Calculated properties

Compound, Symmetry, System, Theory, Remark, Result
the gas-phase reaction HfCl3(NC4H8) → HfCl3 + NC4H8, -, NC4H8: pyrrolidino, r2SCAN-D4//PBE0-D3(BJ), not checked against measurements, bond dissociation enthalpy at 298 K 374.6 kJ mol⁻¹
gaseous Ta(SH)4, -, name: tetrakis(sulfanyl)tantalum, ωB97X-D3(BJ), -, shortest center-to-ligand Ta-S distance 2.337 Å; longest Ta(center)–S(ligand) distance 2.352 Å; smallest angle subtended at tantalum by two bonded sulfur atoms 107 degrees; maximum S–Ta–S valence angle 112 degrees
gaseous AlH(OMe)2, -, name: hydridodimethoxoaluminium, ωB97X-D3(BJ), -, Hirshfeld charge q(Al) 0.65 e; Hirshfeld charge on the terminal H atom bonded to the central Al -0.14 e; Hirshfeld partial charge of each methoxide ligand -0.25 e
"H-precovered 4H-SiC(0001̄) surface with bilayer steps, bare only where the reaction needs open sites", -, "reaction C2H2(g) → C2H2* (addition to dangling bonds; one C atom bonds to the bare site) at a bare Si atom at a step's edge, adjacent Si-H group, surface supercell of 2.62 nm²", transition-state theory on HSE06-D3(BJ)//r2SCAN+rVV10, r2SCAN+rVV10 missed its lab check on barriers; a lower path may exist, "log₁₀ of the rate of crossing the barrier from the gas, per free site, in s⁻¹, at p = 1 Torr and T = 1100 °C 4.5; log₁₀ of the rate of crossing the barrier from the gas, per free site, in s⁻¹, at p = 1 Torr and T = 1350 °C 4.5; log₁₀ of the rate of crossing the barrier from the gas, per free site, in s⁻¹, at p = 1 Torr and T = 1600 °C 4.5"
a-InGaZnO₄ (cooling rate 270 K/ps), -, "O atom (neighbours Zn at 1.93 Å (which has 4 O), Zn at 1.99 Å (5 O), Zn at 2.03 Å (6 O), In at 2.09 Å (5 O)), pristine, quenched model 7", r2SCAN ΔSCF, not checked against measurements; a learned potential made the glass, O 1s core-level binding energy shift relative to the O average in the defect-free film -0.11 eV
"the aqueous conversion of [CdCl(OH)(H2O)3] (distorted trigonal bipyramidal, singlet) to [CdCl(OH)(H2O)] (T-shaped, singlet)", -, balanced by liquid water, ωB97M-V/SMD//B3LYP-D4 with no outer waters, not checked against measurements, ΔG⦵ at 25 °C 8.0 kJ mol⁻¹
the gas-phase dissociative electron attachment e⁻ + FeCp(OH) → Fe(OH) + Cp⁻, -, -, PBE0-D3(BJ)//ωB97X-D3(BJ), not checked against measurements; a ground state's spin is unsure, "E_th (thermochemical, 0 K) 1.81 eV"
extra sodium atom in porous organosilicate glass (SiCOH) with a 2:3 methyl-to-Si ratio, -, "charge q = 0, average of all cells", r2SCAN, the glass is a bond-switching model, Bader net charge q_B of Na at the initial site of the migration path 0.25 e; M_tot (initial state of migration) 1 Bohr magnetons; nearest-neighbour distance of Na in the initial state of migration 2.51 Å; distortion energy of the amorphous matrix in the initial state of migration 0.08 eV
monoclinic As₂Se₃, P2₁/c, "Si atom occupying a Se lattice site, Wyckoff site 4e with 2 As neighbors at an average distance of 2.43 Å, chemical potentials set to those of the pure elements", HSE06, not checked against measurements, E_form (E_F at midgap) 1.91 eV; preferred defect charge q with the electron chemical potential at mid-gap 0.00 e; defect formation energy of the +2 charge state for E_F at the valence band edge 0.26 eV; defect formation energy of the +1 charge state for E_F at the valence band edge 1.08 eV; defect formation energy of the 0 charge state for E_F at the valence band edge 1.91 eV; defect formation energy of the -1 charge state for E_F at the valence band edge 3.14 eV
aqueous-phase scission of the silicon–oxygen bond in Si(OH)₂F-OSiH₃ (a molecular model for SiO₂) by HF, -, "no further explicit waters, etchant at 1 mol/L, associative path", LC-ωPBE-D3(BJ)/SMD//B3LYP-D4, this method missed its lab check, "ΔG(separated reactants → reactant complex) at 25 °C 11.0 kJ mol⁻¹; relative Gibbs energy of TS1 (Si-F bond forming and H transfer, 25 °C, separated reactants taken as zero) 92.7 kJ mol⁻¹; G(first intermediate, adduct) − G(separated reactants) at 25 °C 6.7 kJ mol⁻¹; Gibbs free energy change from the isolated reactants to the second transition state (hydrogen transfer) at 25 °C 93.8 kJ mol⁻¹; free energy of intermediate 2 (an adduct) with respect to the isolated reactants at 25 °C 25.6 kJ mol⁻¹; Gibbs free energy of the product complex relative to the separated reactants at 25 °C 1.9 kJ mol⁻¹"
"lone calcium adatom on suspended monolayer 1H-MoS₂ with one Mo and three of its coordinating S atoms missing, cut from the upper surface", -, adatom site after deposition from below, r2SCAN+rVV10, this method missed its lab check, height relative to the layer mid-plane (negative below) -2.46 Å
amorphous In-Ga-O with In:Ga = 2:1, -, "Ga atom (neighbours O at 1.83, 1.85, 1.88 and 1.88 Å; nearest metal Ga at 2.87 Å; 2.8 Å from the defect) at interstitial H (charge +1; as a hydroxyl; nearest metals Ga at 2.4 Å, In at 2.7 Å, Ga at 2.8 Å, Ga at 3.0 Å and In at 3.2 Å)", HSE06 on r2SCAN geometries, such values missed their lab check; a learned potential made the glass, ⁷¹Ga quadrupole coupling constant (C_Q) -15.2 MHz; asymmetry η_Q of the quadrupole coupling tensor 0.42
the aqueous oxidation of the Si-Si bond of SiH2F-SiH3 (a cluster model of silicon) by HO2⁻, -, "3 further explicit waters, etchant at 1 mol/L, multistep oxidation", LC-ωPBE-D3(BJ)/SMD//B3LYP-D4, this method missed its lab check, "ΔG(separated reactants → reactant complex) at 25 °C 21.9 kJ mol⁻¹; G(first intermediate, adduct) − G(separated reactants) at 25 °C 11.4 kJ mol⁻¹; Gibbs energy of the second transition state relative to the separated reactants (Si-O forms and Si-O breaks, 25 °C) 22.0 kJ/mol; free energy of intermediate 2 (an adduct) with respect to the isolated reactants at 25 °C -31.3 kJ mol⁻¹; Gibbs energy of the third transition state relative to the separated reactants (Si-O forms, Si-Si breaks and O-O breaks, 25 °C) 20.9 kJ/mol; Gibbs free energy of the product complex relative to the separated reactants at 25 °C -550.7 kJ mol⁻¹"
"near-interface V_O, monoclinic HfO₂(001) on amorphous SiO₂", -, "site 0.8 Å inside monoclinic HfO₂, counted from interface 2, coordinated to 2 Hf", HISS, one site in one model; the same calculation in HSE06 missed its lab check, "effective electron correlation energy, U_eff, of the defect in charge state +1 0.63 eV; effective electron correlation energy, U_eff, of the defect in charge state 0 1.26 eV; effective electron correlation energy, U_eff, of the defect in charge state -1 0.59 eV"
"hydroxylated monoclinic HfO₂(1̄11) surface (2.3 terminal OH/nm², 2.3 bridging OH/nm²)", -, "C atom (in C6H18N3Zr; bonded to 3 H and N; one of 6 alike) of reacted Zr(NMe2)4 (split into C6H18N3Zr (on Hf and O) and C2H7N (with H from the slab, with no bond to the surface)), areal coverage of 0.76 per square nanometer", r2SCAN ΔSCF on r2SCAN+rVV10 geometries, not checked against measurements; other products may be lower, change in C 1s binding energy from that of C bonded to 3 H and N in tetrakis(dimethylamino)zirconium vapour -0.09 eV; initial-state contribution to the C 1s core-level shift relative to C bonded to 3 H and N in gas-phase Zr(NMe2)4 0.74 eV; final-state (screening) part of the C 1s shift (relative to C bonded to 3 H and N in gaseous Zr(NMe2)4) -0.83 eV
the gas-phase protolysis RhH(CO)4 + HI → RhI(CO)4 + H2, -, -, PW6B95-D3(BJ)//ωB97X-D3(BJ), the same calculation in ωB97M-V missed its lab check on transition metals' reaction enthalpies, H(products) − H(reactants) at 298 K -44.9 kJ mol⁻¹
gas-phase dissociation Ru(dmbd)(CO)⁺ → Ru(CO)⁺ + dmbd, -, "dmbd: 2,3-dimethylbutadiene", ωB97M-V//ωB97X-D3(BJ), not checked against measurements; far from the other functionals, E_diss at 0 K 3.30 eV
Mo, Im-3m, "free-standing 0.73 nm thick (111) film, 8 atomic layers, 300 K, current along [1-21]", PBEsol + non-self-consistent spin-orbit coupling on rescaled r2SCAN geometries, not checked against measurements, width-normalized ballistic conductance at ΔE_F = -0.2 eV 6.89 G₀/nm; width-normalized ballistic conductance at ΔE_F = -0.1 eV 7.10 G₀/nm; width-normalized ballistic conductance at ΔE_F = +0.1 eV 4.49 G₀/nm; width-normalized ballistic conductance at ΔE_F = +0.2 eV 4.52 G₀/nm
interstitial H near the interface of amorphous SiO2 on amorphous InGaZnO4, -, "0.3 Å into the amorphous SiO2 from interface 2, bonded to 1 O at charge +1, bonded to 1 In + 1 Zn at charge -1", TASK, one site in one model; one charge is only metastable; its depth differs with its charge; the same calculation in HSE06 missed its lab check, Fermi level above the amorphous InGaZnO₄ VBM at which charge states +1 and -1 have equal formation energy 2.50 eV
"one Ir atom on free-standing monolayer 1T-ZrS2 with two S vacancies, one in each face and as close as they can be", -, -, HSE06+rVV10 on r2SCAN+rVV10 geometries, the same calculation in r2SCAN+rVV10 missed its lab check; the empty opening is metastable, "binding strength at the deepest site, measured from the isolated atom (positive if bound) 7.57 eV; relative energy of the permeation transition state (reference: isolated atom) -5.86 eV; energy of the most strongly bound site measured from the adatom state on the pristine sheet -2.44 eV; energy difference between the penetration transition state and an adatom on the pristine sheet, positive if the transition state is higher -0.73 eV"
O atom loss from gaseous FCO to form CF, -, -, B2GP-PLYP-D3(BJ)//ωB97X-D3(BJ), not checked against measurements, bond dissociation energy at 0 K 6.86 eV
RuAl, Pm3̄m, "unsupported 1.05-nm-thick nanosheet with (110) faces, made, thickness: 5 atomic layers, adsorbate: N (ordered, top side only), coverage: 7.9 atoms/nm²", r2SCAN, "not checked against measurements; magnetic here, unlike the bulk, perhaps spuriously", "adsorption energy per N atom relative to ½ N₂ (negative = bound, no ZPE) -0.18 eV"
gas-phase DI channel e⁻ + TaCl₄(NC₄H₈) → 2e⁻ + TaCl₃(NC₄H₈)⁺ + Cl, -, ligand: pyrrolidino, B2GP-PLYP-D3(BJ)//ωB97X-D3(BJ), not checked against measurements, "E_th (thermochemical, 0 K) 10.12 eV"
amorphous Al2O3 with 7.2 F per nm², -, "reaction Al(CH3)* + 2 F* → Al vacancy + AlF2(CH3)(g) at a top Al atom (originally bonded to 2 O and 2 F), 1.11 nm² cell", rev-vdW-DF2//r2SCAN+rVV10, "not checked against measurements; one patch of a glass that a learned potential made; the surface is metastable, as it has a lower form", etch product desorption energy 2.64 eV
the reaction N2O* → N2* + O* on Ru(0001) precovered with 1.9 (EtCp) per nm², -, 1.59 nm² cell, RPBE//rev-vdW-DF2, "the barrier may be too high, as the path starts above the reactants' lowest state; the saddle has no imaginary mode on a rigid slab; the saddle is mainly another motion than the bond's breaking; the clean surface's value is doubtful; the clean surface's cell may differ in width", "change in transition-state energy from the clean surface, with both energies relative to the gas 0.68 eV"
non-crystalline SiBCN with 8 atom % H (represented by Si₂₈B₂₄N₅₄C₈H₁₀), -, "reaction Si-C + H2O → Si-OH + H-C of one molecule with one Si-C bond, site selected as typical, Si–C distance 1.81 Å, first shell of 2 N and 2 C for the attacked Si, 2 B and 2 Si for the leaving C, Si–C–neighbor angles 81°, 104°, 132°", r2SCAN+rVV10, "barely checked against measurements; the glass is a bond-switching model; other bonds change too; this glass's gap and easiest reactions may be those of defects; probably about 0.2 eV too low, to judge by coupled cluster on molecules; the attacked bond doesn't fully break", ΔE‡ (relative to the separated gas molecule and glass) 2.33 eV; transition-state energy above the molecule's lowest state beside the bond 3.07 eV
SiH₃N(CH₃)₂ adsorbed on Ru/Si-terminated CsCl-type RuSi(110), -, -, detailed balance with unit sticking on RPBE//rev-vdW-DF2, the same calculation in rev-vdW-DF2 missed its lab check on binding energies, log10 k_des (s⁻¹) at 200 °C 9.9; log10 k_des (s⁻¹) at 300 °C 11.5; log10 k_des (s⁻¹) at 400 °C 12.5
H interstitial in 2:1:1 (In:Ga:Zn) amorphous In-Ga-Zn oxide, -, -, r2SCAN, "a learned potential made the glass; not checked against measurements; the RPA puts such levels lower in energy; some of its traps are shallow in r2SCAN, and may ionise in a larger cell", "standard deviation across samples of the thermodynamic (+1/-1) transition level, each charge state at its most stable site 0.18 eV"
"(2×1) Si(100) with H on every dimer atom, one each, after 1.7 nm⁻² of the H is displaced by I", -, 1.18 nm^2 surface supercell, r2SCAN+rVV10, this method missed its lab check on level shifts, "change in the vacuum level from the unmodified surface, with potentials aligned deep in the slab 0.35 eV"
SiHOC(CH3)(CHC(CH3)(O)) adsorbed on Ni/Si-terminated NiSi(010) (axes b < a < c), -, -, r2SCAN+rVV10//rev-vdW-DF2, the same calculation in rev-vdW-DF2 missed its lab check, ΔE_f [CH₄(g)/H₂O(g)/SiH₄(g)/H₂(g) reference] 2.60 eV
gas-phase reaction SnBr4 + H2S → SnBr3(SH) + HBr, -, -, transition-state theory on ωB97M-V//PBE0-D3(BJ), not checked against measurements; the barrier from the reactants' complex may be much higher, log10 of the rate per molecule in s⁻¹ at a co-reactant partial pressure of 100 Pa and 200 °C -7.1; log10 of the rate per molecule in s⁻¹ at a co-reactant partial pressure of 100 Pa and 300 °C -5.3; log10 of the rate per molecule in s⁻¹ at a co-reactant partial pressure of 100 Pa and 400 °C -4.0
"aqueous conversion of [Hf(C2H5NO2)(OH)4(H2O)] (octahedral, singlet, ligand bound by 1 carboxyl O, protonated at amine N) to [Hf(C2H4NO2)(OH)3(H2O)] (octahedral, singlet, ligand bound by 1 amine N and 1 carboxyl O)", -, "balanced by liquid water; ligand, in any protonation state: glycinate", ωB97M-V/SMD//B3LYP-D4 with 12 explicit outer waters and a learned potential's vibrations, not checked against measurements; unsure by about 10 kJ/mol, ΔG⦵ at 25 °C 6.0 kJ mol⁻¹